Within r2SCAN, orthorhombic SrPr2O4 [Pnma] is found to have a density of 6.34 g/cm³ and an energy above competing phases of 33 meV/atom. Within r2SCAN, orthorhombic Pt5ZnAl2 [Pbam] is found to have a density of 15.72 g/cm³, an energy above competing phases of 12 meV/atom, a cohesive energy of 5.44 eV/atom and a states at Fermi level of 0.20 per eV per atom. tetragonal ZrCuCd [P4/nmm] was studied in r2SCAN, where its density equals 8.13 g/cm³, its energy above competing phases equals 86 meV/atom, its cohesive energy equals 3.65 eV/atom and its states at Fermi level equals 0.64 per eV per atom. Within r2SCAN+rVV10, rhombohedral Tm6WO12 [R-3] is found to have a density of 9.58 g/cm³ and an energy above competing phases of -16 meV/atom. Within r2SCAN, orthorhombic CsEuMo2O8 [Pccm] is found to have a density of 5.08 g/cm³, an energy above competing phases of -35 meV/atom and a cohesive energy of 5.56 eV/atom. NaCl-type LuBi was studied in r2SCAN+rVV10, where its density equals 10.87 g/cm³, its energy above competing phases equals -300 meV/atom, its cohesive energy equals 4.50 eV/atom and its states at Fermi level equals 0.11 per eV per atom. Ag32Sn7MoSe32 [Cm] was studied in r2SCAN+rVV10, where its density equals 6.59 g/cm³, its energy above competing phases equals 53 meV/atom and its cohesive energy equals 3.22 eV/atom. cubic Pt3Bi2S2 [I2_13] was studied in r2SCANh, where its density equals 11.68 g/cm³ and its energy above competing phases equals 73 meV/atom. hexagonal CaLaGa [P6_3/mmc] was studied in r2SCAN, where its density equals 4.78 g/cm³, its energy above competing phases equals -48 meV/atom, its cohesive energy equals 3.47 eV/atom and its states at Fermi level equals 0.11 per eV per atom. Within r2SCAN+rVV10, hexagonal ScRuGe [P-62m] is found to have a density of 7.58 g/cm³, an energy above competing phases of -125 meV/atom, a cohesive energy of 5.85 eV/atom and a states at Fermi level of 0.27 per eV per atom. In2SeS [P3m1] was studied in rev-vdW-DF2, where its density equals 4.32 g/cm³ and its energy above competing phases equals 113 meV/atom. Within r2SCAN, cubic OsAl31 [Pm-3m] is found to have a density of 3.38 g/cm³, an energy above competing phases of 25 meV/atom and a states at Fermi level of 0.33 per eV per atom.